{"compound": "bare θ-TaN(0001), ending in Ta", "system": "surface Ta atom (bonded to H and 3 N, and to O of the adsorbate; level with the adsorbate-free surface's top heavy atom) beside reacted acetic acid (split into C2H3O (on Ta), O (on Ta) and H (on Ta)), surface concentration Γ = 1.12 nm⁻²", "method": "r2SCAN on r2SCAN+rVV10 geometries", "remark": "the surface is metastable, as it has a lower form; other products may be lower", "Bader effective charge of tantalum in the ground state [e]": 1.33, "q_Bader(Ta) with the core hole (hole charge included) [e]": 0.75}